{"formula": "gas-phase reaction Si(OCH3)3(CH2CH2CH3) + SiH(OSiH3)3 → SiH(OCH3)2(CH2CH2CH3) + Si(OCH3)(OSiH3)3", "case": "second reactant: a molecular model of a hydride; surface modeled: silica", "xc": "transition-state theory with Eckart tunneling on r²SCAN-D4//ωB97X-D3(BJ)", "remark": "not checked against measurements", "log₁₀ of the rate coefficient in cm³ molecule⁻¹ s⁻¹ at 100 °C in the high-pressure limit": -28.0, "log₁₀ of the rate coefficient in cm³ molecule⁻¹ s⁻¹ at 200 °C in the high-pressure limit": -25.7, "log₁₀ of the rate coefficient in cm³ molecule⁻¹ s⁻¹ at 300 °C in the high-pressure limit": -24.2, "log₁₀ of the rate coefficient in cm³ molecule⁻¹ s⁻¹ at 400 °C in the high-pressure limit": -23.1}
{"formula": "gas-phase reaction Hf(MeCp)2(CH3)2 + SiH3OH → Hf(OSiH3)(MeCp)(CH3)2 + MeCpH", "case": "second reactant: a molecular model of a lone silanol, in its smallest model; surface modeled: silica; MeCpH: 1-methylcyclopentadiene", "xc": "transition-state theory with Eckart tunneling on PW6B95-D3(BJ)//ωB97X-D3(BJ)", "remark": "not checked against measurements; part of the path wasn't followed, so the barrier may be higher", "log₁₀ of the rate coefficient in cm³ molecule⁻¹ s⁻¹ at 100 °C in the high-pressure limit": -24.5, "log₁₀ of the rate coefficient in cm³ molecule⁻¹ s⁻¹ at 200 °C in the high-pressure limit": -22.6, "log₁₀ of the rate coefficient in cm³ molecule⁻¹ s⁻¹ at 300 °C in the high-pressure limit": -21.3, "log₁₀ of the rate coefficient in cm³ molecule⁻¹ s⁻¹ at 400 °C in the high-pressure limit": -20.3}